We ran r2SCAN on HSE06 geometries on Tiᵢ in m-hafnium oxide (charge -1, spin 1/2, about C1 symmetry, nucleus: O with 4 Hf at 2.12 to 2.24 Å, 4.53 Å from the atom with the most spin) and found that its net spin on the atom (in its Voronoi cell) is 0.011 electrons.

When an O atom (bonded to 1 In and 3 Zn; 3.49 Å from the defect) at interstitial H (charge -1; as a hydroxyl; nearest metals Zn at 2.4 Å, Zn at 2.4 Å, Zn at 2.5 Å, In at 2.7 Å and Ga at 2.8 Å) in amorphous InGaZnO₄ (a-InGaZnO₄) is calculated with LAK on r2SCAN geometries (remark: such values missed their lab check; a learned potential made the glass; metals trap two of the electrons, and in HSE06 such forms are almost never as stable as charge +1; includes a lasting rearrangement of the glass), the quadrupole coupling C_Q of ¹⁷O is 2.01 MHz.

We ran HSE06 on r2SCAN geometries on an O atom (bonded to 3 In; 3.33 Å from the defect) at interstitial H (charge +1; as a hydroxyl; nearest metals In at 2.6 Å, In at 2.7 Å, Ga at 2.9 Å, In at 3.0 Å and Ga at 3.1 Å) in amorphous 3:1:2 indium-gallium-zinc oxide (remark: such values missed their lab check; a learned potential made the glass) and found that its quadrupole coupling C_Q of ¹⁷O is 6.49 MHz.

When a Ga atom (bonded to 4 O at 1.82 to 1.85 Å) in amorphous 1:2:1 indium-gallium-zinc oxide (non-defective cell, melt-quench realization 3) is calculated with HSE06 on r2SCAN geometries (remark: such values missed their lab check; a learned potential made the glass), the quadrupole coupling C_Q of ⁷¹Ga is -12.8 MHz.

When a Cl atom (bonded to Mo, and to Al of the surface; Cl-Mo 2.46 Å, Cl-surface Al 2.31 Å; one of 2 alike) of intact adsorbed MoOCl4 on clean NiAl(110) (adsorption density 1.08 nm⁻²) is calculated with RPBE ΔSCF on r2SCAN+rVV10 geometries (remark: its lab check passed, but had no case like this; may be in another magnetic state; at best metastable, as a reacted form is lower), the core-level Cl 2p3/2 binding energy (from the Fermi level, calibrated to one measured line) is 198.71 eV.

When Zr_Ge in zinc-blende Ge₀.₅Si₀.₅ [F-43m] (ordered structure, neutral charge state, off-center Zr, defect concentration 1×10²⁰ cm⁻³) is calculated with r2SCAN + T-matrix and Boltzmann transport (remark: this method missed its lab check; the real, disordered material conducts heat much less well), the mean phonon-defect scattering rate (0.5 THz) is 0.041 ns⁻¹, the mean phonon-defect scattering rate (1 THz) is 0.73 ns⁻¹, the mean phonon-defect scattering rate (1.5 THz) is 4.7 ns⁻¹, the mean phonon-defect scattering rate (2 THz) is 31 ns⁻¹, the mean phonon-defect scattering rate (3 THz) is 110 ns⁻¹ and the mean phonon-defect scattering rate (4 THz) is 74 ns⁻¹.

We ran PBEsol + Landauer transport on Cl substituting for Ru at the Σ3 (112)[1-10] symmetric tilt grain boundary in CsCl-type RuAl (number of solute atoms per unit GB area = 4.59 nm⁻²) (remark: the same calculation in r2SCAN missed its lab check on pure metals' clean boundaries; may not be converged) and found that its specific resistance added to the clean boundary's is 2.13 fΩ m², its specific resistance is 2.75 fΩ m², its mean electron reflection probability is 79.0 % and its Landauer conductance per area is 0.2872 ×10¹⁵ S/m².

When the gas-phase reaction BiH2(OiPr) → BiH3 + Me2CO is calculated with ωB97M(2)//PBE0-D3(BJ) (remark: not checked against measurements), the activation enthalpy at 298 K (one step) is 198.0 kJ/mol.

We ran r2SCAN+rVV10 on one N2 molecule in phosphosilicate glass (PSG) with P:Si = 1:8 (Si₃₂P₄O₇₄ model) (in the ring of 8 Si, 2 P and 10 O forming one cell's limiting constriction, whose centre lies 2.22 Å from the nearest atom of the undistorted network, shortest contact 2.73 Å for N···O) (remark: the glass is a bond-switching model) and found that its length of the hop over the barrier is 5.7 Å, its largest net move of an atom of the glass in the hop over the barrier is 0.3 Å, its barrier of that single hop from its shallower side (at coarser settings) is 0.68 eV and its barrier of that single hop from its deeper side (at coarser settings) is 1.01 eV.

We ran r2SCAN on HSE06 geometries on Ge on Si's site next to interstitial O in alpha-quartz SiO2 [P3221] (charge +2, spin 1, about C1 symmetry, nucleus: O with 1 Si at 1.64 Å and 1 Ge at 1.72 Å, 2.61 Å from the atom with the most spin) and found that its quadrupole coupling eQVzz/h of ¹⁷O is -6.25 MHz and its net spin on the atom (in its Voronoi cell) is 0.024 electrons.

We ran DFT (PBEsol) on the Ruddlesden–Popper (RP) compound Sr₃Zr₂O₇ (stress-free, space group Cmc21) (remark: not checked against measurements) and found that its lowest zone-center optical phonon (24-atom cell, no LO-TO splitting) is 82 cm-1 and its highest zone-center optical phonon (24-atom cell, no LO-TO splitting) is 766 cm-1.

When tetraisopropoxohafnium adsorbed on a full inhibitor layer of (dimethylamino)trimethylsilane (bound by SiMe3(NMe2) → SiC5H14N* + ½ H2; 2.0 per nm²), less one molecule per cell, on bare W(110) (1.48 nm² cell) is calculated with optB88-vdW//r2SCAN+rVV10 (remark: not checked against measurements), the molecular adsorption energy (negative if bound) is -1.48 eV.